Calculated properties

SG4 predicts that rhombohedral potassium sodium gold phosphide KNa2Au3P2 [R-3m, no. 166] has a VRH shear modulus G of 15.14 GPa, a Young's modulus E in the Hill approximation of 39.85 GPa, an elastic stiffness constant C11 of 53.75 GPa, an elastic stiffness constant C12 of 26.30 GPa, an elastic stiffness constant C13 of 24.00 GPa and an elastic stiffness constant C33 of 70.04 GPa.
PET-OMat-S (machine-learned potential) gives monoclinic Co-Pd-Ni compound Co6Pd2Ni [C2/m, no. 12] a VRH shear modulus G of 80.44 GPa, a Young's modulus E in the Hill approximation of 207.2 GPa, a highest Γ-point phonon frequency of the simulation cell of 252.7 cm-1, a ν_H of 0.288, a speed of sound (longitudinal, polycrystalline) of 5.289 km s⁻¹ and a speed of sound (shear waves, polycrystal) of 2.885 km s⁻¹.
MEAM (force field) predicts that tetragonal Ti-Ni-Al compound TiNi4Al5 [P4/mmm, no. 123] (remark: doubtful: it relaxed to a cell whose proportions differ from the given one's by over 8%) has a VRH shear modulus G of 78.65 GPa, a Young's modulus E in the Hill approximation of 201.7 GPa, an elastic stiffness constant C11 of 211.1 GPa, an elastic stiffness constant C12 of 103.0 GPa, an elastic stiffness constant C13 of 136.9 GPa and an elastic stiffness constant C33 of 223.9 GPa.
EAM (force field) predicts that orthorhombic Ag-Cu-Pt compound Ag6CuPt7 [Amm2, no. 38] has a VRH shear modulus G of 48.62 GPa, a Young's modulus E in the Hill approximation of 131.6 GPa, a highest Γ-point phonon frequency of the simulation cell of 193.0 cm-1, a formation energy referenced to the I4/mmm phases of Ag3Cu4 and Ag3Pt4 of -40.92 meV/atom, a ν_H of 0.354 and a speed of sound (longitudinal, polycrystalline) of 3.667 km s⁻¹.
DFT-PBEsol predicts that monoclinic zinc nitride ZnN6 [C2, no. 5] has a VRH shear modulus G of 7.42 GPa, a Young's modulus E in the Hill approximation of 19.40 GPa and a ν_H of 0.307.
PET-OMAD-S (machine-learned potential) predicts that HgZn2SeTe2 [Pm] has a VRH shear modulus G of 18.82 GPa, a Young's modulus E in the Hill approximation of 50.03 GPa and a ν_H of 0.330.
DFT-PBEsol gives rhombohedral silver cobalt iridium telluride Ag4CoIr3Te8 [R-3m, no. 166] a VRH shear modulus G of 17.09 GPa, a Young's modulus E in the Hill approximation of 47.55 GPa, an elastic stiffness constant C11 of 98.25 GPa, an elastic stiffness constant C12 of 44.62 GPa, an elastic stiffness constant C13 of 52.22 GPa and an elastic stiffness constant C33 of 191.0 GPa.
PET-MAD-S 1.6 (machine-learned potential) predicts that trigonal Ta-W-Mo compound Ta2W9Mo [P-3m1, no. 164] has a VRH shear modulus G of 109.8 GPa, a Young's modulus E in the Hill approximation of 281.6 GPa, an elastic stiffness constant C11 of 362.4 GPa, an elastic stiffness constant C12 of 141.9 GPa, an elastic stiffness constant C13 of 143.0 GPa and an elastic stiffness constant C33 of 357.6 GPa.
MACE-MPA-0 (machine-learned potential) gives monoclinic Ba-La-Ir compound BaLa8Ir4 [C2/m, no. 12] a VRH shear modulus G of 12.71 GPa, a Young's modulus E in the Hill approximation of 33.97 GPa, a ν_H of 0.336, a speed of sound (longitudinal, polycrystalline) of 2.676 km s⁻¹, a speed of sound (shear waves, polycrystal) of 1.329 km s⁻¹ and a Debye temperature Θ_D from the average sound velocity of 134.7 K.
DFT-PBEsol predicts that cubic MgSe (magnesium selenide) [I-43m, no. 217] has a VRH shear modulus G of 7.28 GPa, a Young's modulus E in the Hill approximation of 20.41 GPa, an elastic stiffness constant C11 of 37.25 GPa, an elastic stiffness constant C12 of 33.30 GPa, an elastic stiffness constant C44 of 16.00 GPa and a ν_H of 0.402.
SOGGA predicts that monoclinic CuSi2P3 [Cm, no. 8] has a VRH shear modulus G of 54.16 GPa, a Young's modulus E in the Hill approximation of 139.2 GPa, a ν_H of 0.285, a speed of sound (longitudinal, polycrystalline) of 7.329 km s⁻¹, a speed of sound (shear waves, polycrystal) of 4.016 km s⁻¹ and a Debye temperature Θ_D from the average sound velocity of 513.2 K.
PET-OMat-S (machine-learned potential) predicts that hexagonal Sc-Zr-In compound ScZrIn [P6_3/mmc, no. 194] has a VRH shear modulus G of 36.30 GPa, a Young's modulus E in the Hill approximation of 93.68 GPa, an elastic stiffness constant C11 of 135.2 GPa, an elastic stiffness constant C12 of 57.85 GPa, an elastic stiffness constant C13 of 52.90 GPa and an elastic stiffness constant C33 of 88.68 GPa.